Compound, Case, Theory, Remark, Fermi-referenced Mo 3d5/2 XPS binding energy calibrated to a single measured peak [eV], Mo 3d5/2 binding energy shift relative to the substrate peak [eV]
bare Mo(110), "surface Mo atom (bonded to 10 Mo, and to C and Ga of the adsorbate; 0.1 Å above the adsorbate-free surface's top heavy atom; one of 3 alike) beside intact adsorbed GaMe3, coverage 0.89 per nm²", RPBE ΔSCF on r2SCAN+rVV10 geometries, "its lab check passed, but had no case like this; at best metastable, as a reacted form is lower", 227.76, -0.14